Computed values

Q: What does r2SCAN+rVV10 give for a single Ir atom adsorbed on Al(111) at a biaxial strain of −3%?
A: The d(ad–Al), shortest, most stable site is 2.29 angstrom, the adatom height at the lowest-energy site, relative to the outermost atom of the clean surface is 1.56 angstrom and the adatom local spin magnetic moment, magnitude, by Hirshfeld analysis at the energetically most favorable site is 0.00 μB.